{"formula": "baddeleyite (ZrO₂)", "case": "niobium incorporated on the zirconium sublattice neighboring an oxygen monovacancy, charge +2, spin 1/2, on the O site with 3 Zr at a mean 2.09 Å, about C1 symmetry, nucleus: O with 1 Nb at 2.00 Å and 3 Zr at 2.19 to 2.32 Å, 2.0 Å from the atom with the most spin", "xc": "r2SCAN on HSE06 geometries", "quadrupole coupling eQVzz/h of ¹⁷O [MHz]": 1.46, "net spin on the atom (in its Voronoi cell) [electrons]": 0.029}
{"formula": "polar orthorhombic HfO₂", "sg": "Pca2₁, orthorhombic", "case": "tantalum incorporated on the hafnium sublattice, charge -2, spin 1/2, about C1 symmetry, nucleus: O with 2 Hf at 2.03 to 2.10 Å and 1 Ta at 2.08 Å, 2.08 Å from the atom with the most spin", "xc": "r2SCAN on HSE06 geometries", "remark": "this charge is never the stable one; the electron may be partly the host's own", "quadrupole coupling eQVzz/h of ¹⁷O [MHz]": 2.49, "net spin on the atom (in its Voronoi cell) [electrons]": 0.044}